Calculated properties

r2SCAN on HSE06 geometries gives Y on Hf's site next to interstitial Li in monoclinic HfO2 (space group P21/c) (charge -1, spin 1/2, about C1 symmetry, nucleus: Hf with 7 O at 2.04 to 2.26 Å, 3.64 Å from the atom with the most spin) (remark: hardly checked against measurements for such a metal; this charge is never the stable one; the orbital term is left out, and may be large; the isotropic part lacks core polarization) an isotropic component of the ¹⁷⁷Hf hyperfine tensor of 11.1 MHz and an axial part (A∥ − A_iso)/2 of the ¹⁷⁷Hf hyperfine tensor of -0.38 MHz.